First-principles data

Calculations on PbAg2SnS4 (I222) with DFT-HSE06 yield a formation energy per atom of -0.34 eV/atom.

With DFT-HSE06, we obtain for Cd3 Hg2 S4 Se1 (I-4m2) a formation energy per atom of -0.53 eV/atom.

With DFT-HSE06, we obtain for Ca1 O1 Sr3 (Pm-3m) (remark: doubtful: it includes the strain energy of another functional's geometry) a formation energy per atom of -0.92 eV/atom.

With PET-OMat-S (machine-learned potential), we obtain for Ni1 Pt1 Zn10 (Imm2) a formation energy per atom of -0.19 eV/atom.

Calculations on Hg1 Se4 Zn3 (Fmm2) (atomic ordering with Aem2 symmetry) with DFT-HSE06 yield a formation energy per atom of -0.72 eV/atom.

With DFT-PBEsol, we obtain for As1 Ga1 O2 S1 (P4mm) a formation energy per atom of -1.06 eV/atom.

Calculations on Fe1 Ru6 Sb1 (P4/mmm) with DFT-PBEsol yield a formation energy per atom of 0.18 eV/atom.

Calculations on Mo1 P2 Ti1 (P6_3/mmc) with DFT-r2SCAN yield a formation energy per atom of -0.98 eV/atom.

With PET-OMat-S (machine-learned potential), we obtain for Zr2Nb2Ge3 (C2/m) a formation energy per atom of -0.43 eV/atom.

Calculations on Au2 Ni1 (Cmmm) with DFT-PBEsol yield a formation energy per atom of 0.08 eV/atom.

Calculations on Au4 Cu3 Zn1 (I4/mmm) with DFT-HSE06 yield a formation energy per atom of -0.14 eV/atom.

Calculations on C1 Ga2 S1 (I-42d) with MS2 yield a formation energy per atom of -0.13 eV/atom.

Calculations on Al1 Rb1 S2 (Immm) with DFT (LDA) yield a formation energy per atom of -1.37 eV/atom.

With DFT-r2SCAN, we obtain for Nb3 S6 Sn1 (P6_322) a formation energy per atom of -1.19 eV/atom.

Calculations on Ba1 O6 Pt2 Sr1 (P3m1) with SevenNet-l3i5 (machine-learned potential) yield a formation energy per atom of -1.46 eV/atom.

Calculations on Cu1 Hf1 Ti1 (Cmmm) with optB88-vdW (remark: doubtful: it includes the strain energy of another functional's geometry) yield a formation energy per atom of -0.12 eV/atom.